crystal; symmetry; system; method; remark; result
HfZr2C3; #164; pair: Hf Zr; PET-MAD, in a cluster expansion on structures that the potential relaxed and DFT didn't; not scaled to DFT; "fractional antisite occupancy at 1000 K from a cluster expansion fitted to a machine-learning interatomic potential and scaled to DFT 66.7 %; chemical ordering energy from a cluster expansion fitted to a machine-learning potential and rescaled to DFT 0.0 meV per atom"
Ba3SiO5; I4/mcm; -; r²SCAN+rVV10; -; total magnetic moment per atom 0.00 μB per atom
Ag2TiO3; #15; -; r²SCAN, harmonic; -; "minimum optical phonon frequency at q = 0 (r2SCAN, imaginary given as negative) -21 cm-1; highest q = 0 phonon frequency from the analytic part of the r2SCAN dynamical matrix 724 cm-1; r2SCAN frequency of the softest cell-doubling mode (imaginary shown as negative) -23 cm-1; most negative vibrational frequency with the r2SCAN meta-GGA (0 if all frequencies are real) -23 cm-1; ω_max (r2SCAN) 738 cm-1"
K2SnSe3; #2; -; r²SCAN+rVV10; -; total magnetic moment per atom 0.00 μB per atom
KCrO3F; #1; -; HSE06+D3; -; E_f -1.91 eV per atom
Ba2V3O9; P21; -; r²SCAN with the gap of HSE06, with independent particles; -; "film extinction coefficient at 365 nm 0.00; refractive index n of the film at 365 nm 2.05"
BaRh2Si9; #15; -; r²SCAN; -; "κL along a at 300 K (BTE, r2SCAN) 6.33 W m⁻¹ K⁻¹; lattice thermal conductivity along the b axis at 300 K (BTE, r2SCAN) 3.78 W m⁻¹ K⁻¹; c-axis phonon thermal conductivity κph at T = 300 K (Boltzmann transport equation, r²SCAN meta-GGA) 7.18 W m⁻¹ K⁻¹; Λ50 at 300 K (phonon BTE, r2SCAN) 90.6 nm; lattice contribution to the thermal conductivity at 300 K (directional average, single isotope per element, r2SCAN + BTE) 5.81 W m⁻¹ K⁻¹; r2SCAN four-phonon scattering fraction for heat-carrying modes at 300 K 4.25 %"
V3Co; #223; (2 2 1) surface plane, ISPIN = 1; r²SCAN; -; surface energy per unit area 3.35 J m-2
BiAlSeCl4; #82; (2 1 1) surface plane; r²SCAN+rVV10; -; surface energy per unit area 0.24 J m-2
Rb5AsS4Br2; #38; (0 1 0) surface plane; r²SCAN+rVV10; -; surface energy per unit area 0.28 J m-2
SrSnTeO6; #149; -; r²SCAN with the gap of HSE06, with independent particles; -; "largest principal refractive index in the long-wavelength limit 1.80; E0 (Wemple-DiDomenico model) 10.7 eV"
CaHo2ZrN4; #42; (1 0 0) surface plane; r²SCAN; -; surface energy per unit area 2.26 J m-2
Co2Ga3; P-3m1; -; r²SCAN; the magnetic order is undecided; total magnetic moment per atom 0.26 μB per atom
Th4Ge3S; #166; -; r²SCAN, from the optical spectrum; -; plasma frequency of the conduction electrons 2.93 eV
GaAl2N3; #8; -; r²SCAN; -; mean atomic volume 10.7 Å³ per atom
HfZrTc2; #225; -; Eliashberg theory (on r²SCAN's linear response, with PBEsol's spin-orbit correction); -; "linear specific heat coefficient γel (r2SCAN, incl. any SOC correction) 10.37 mJ/(mol K²); superconducting transition temperature from anisotropic Eliashberg theory in r2SCAN, including any correction for spin-orbit coupling 0.3 K; electron-phonon coupling constant λ 0.39; superconducting Tc within the isotropic approximation to Eliashberg theory 0.3 K; intrinsic London penetration depth from r²SCAN, with any correction for spin-orbit coupling 33 nm; clean-limit coherence length (r2SCAN, with any SOC correction) 2238 nm"